Calculated properties

Within r2SCAN+rVV10, the reaction P-O + HF → P-F + H-O of one molecule with one P-O bond in phosphosilicate glass with one P to eight Si (modelled as Si32P4O74) (at one 1.58 Å bond picked for a low transition state, with the attacked P bonded to 4 O, and the leaving O to 2 P at an angle of 132° to the bond, at the transition state) (remark: the glass is a bond-switching model; other bonds change too; the highest of 3 saddles; the H passes by way of another atom; a higher saddle may lie on the way) is found to have a net Bader charge of the phosphorus atom under attack of 3.80 e, a net Bader charge on the departing O of -1.49 e, a QTAIM charge of the molecule's F atom of -0.81 e and a Bader charge of the transferred hydrogen of 0.71 e.

Within r2SCAN+rVV10, the reaction P-O + H2O → P-OH + H-O of one molecule with one P-O bond in borophosphosilicate glass with three B and two P to 14 Si (modelled as Si28B6P4O75) (at one 1.57 Å bond picked as typical, with the attacked P bonded to 4 O, and the leaving O to 1 P and 1 Si at an angle of 127° to the bond, with the molecule beside it, before it reacts) (remark: the glass is a bond-switching model; other bonds change too) is found to have a net Bader charge of the phosphorus atom under attack of 3.79 e, a net Bader charge on the departing O of -1.60 e, a QTAIM charge of the molecule's O atom of -1.41 e and a Bader charge of the transferred hydrogen of 0.69 e.